Simulation summary

[DFT (PBEsol)] interstitial O at the asymmetric 52.2° grain boundary (3 -4 0)/(2 -11 10) (Σ75) in fcc Cu, site ranked 3 of 96 from the most stable by a learned potential, 1.04 solute atoms per nm² (remark: not checked against measurements; may depend on the cell's size): ΔE_seg (reference: solute at its most stable site in bulk Cu, negative = favourable) = -1.16 eV